First-principles data

Compound  Symmetry  System  Functional  Remark  Calculated band gap [eV]
ZnNi₂Mn  I4/mmm  -  HSE12s  -  0.00
ScCaB₄(112̄0) surface  P6/mmm  film thickness 6.3 Å  HSE06 hybrid DFT  -  0.00
HgBa₂PSb(100) surface  P2₁/m  film thickness 7.6 Å  DFT-LDA  -  0.35
chalcopyrite MgSnAs2  I-42d  -  mTASK  -  1.86
sodium copper trifluoride(100) surface  Pnma  film thickness 5.6 Å  r²SCAN+D3(BJ)  -  1.40
ZnPd₂Mg₆  P3̄m1  -  HSE06 hybrid DFT  -  0.00
ordered CdS₀.₇₅Se₀.₂₅  Pmn2₁  -  HSE06 hybrid DFT  -  2.00
In₃Ru(100) surface  Pnma  film thickness 7.3 Å  HSE06 hybrid DFT  -  0.00
Al₄GaIr(010) surface  I4₁/amd  film thickness 8.4 Å  r²SCAN+rVV10+SOC  -  0.00
SrSbAsO6  P312  (11-20) surface, 10.2 Å film  GGA-PBEsol  -  2.39
Sn₃RuY(100) surface  I4mm  film thickness 9.3 Å  DFT-LDA  -  0.00
ZrY₂P₃(100) surface  I4/mmm  film thickness 9.7 Å  HSE06 hybrid DFT  -  0.00
PbMgCs₂As₂  P4̄m2  -  HSE06 hybrid DFT  -  0.00
Cu₂NiPd(112̄0) surface  R3̄m  film thickness 6.5 Å  AM05  -  0.00
SnScO₂(112̄0) surface  R3̄m  film thickness 9.6 Å  MS1  -  0.00
YAgCu  I4mm  (110) surface, 10.0 Å film  GGA-PBEsol  -  0.00
Fr2NiH4  I4/mmm  -  DD-r²SCANH  -  3.85
PtRbCsC₂(112̄0) surface  P3m1  film thickness 5.5 Å  HSE06 hybrid DFT  -  0.99
Ni₃Co(112̄0) surface  P6̄m2  film thickness 3.7 Å  HSE06 hybrid DFT  -  0.00
IrPdTe₃(010) surface  Cmc2₁  film thickness 10.4 Å  PBEsol+DMFT  -  0.00
Cd4HgS3Te2  Cm  (010) surface, 8.6 Å film  GGA-PBEsol  -  1.38
Mn3RuIn4Sn4  P4  -  GGA-PBEsol  -  0.00
YLaPo₂  P4/mmm  -  HISS  -  0.00
In₂BP₃(100) surface  I4̄m2  film thickness 7.5 Å  r²SCAN+D3(BJ)  doubtful: the gap is so narrow that the bands may be crossed or inverted  0.08
Pd₈Rh(110) surface  I4/mmm  film thickness 5.8 Å  vdW-DF2  -  0.00
ordered Ba₀.₅Sr₀.₅Se₀.₇₅Te₀.₂₅  Pmmm  -  GLLB-SC  -  3.65
InCuSc(101̄0) surface  P6̄2m  film thickness 12.7 Å  HISS  -  0.00
RuLiO₃  Pnma  -  HSE06 hybrid DFT  -  0.00
FeTi₃N  Cmcm  -  HSE06 hybrid DFT  -  0.00
SnZnSeTe  P63mc  -  optB86b-vdW+U  -  0.54
Pt₂Te(0001) surface  P6₃/mmc  film thickness 8.7 Å  HISS  -  0.00
Hf2CBi  P63/mmc  -  HSE06 hybrid DFT  -  0.00